Formula & System & Functional & Remark & IR band intensity per simulation cell (sum over both field directions parallel to the surface) [km/mol] \\
\hline
(2×1)-reconstructed Ge(100) surface with each dimer atom capped by a single H & band of the symmetric N-C stretch of CH3 bonded to N (mixed with the rock of CH3 bonded to N; one mode per cell) at the reacting site after the step Ge-H* + SiMe3(NMe2) → Ge-NMe2* + SiHMe3, lateral cell size 1.3 nm² & DFT (PBEsol) & not checked against measurements; the product may have lower forms; rough, from few k-points & 92 \\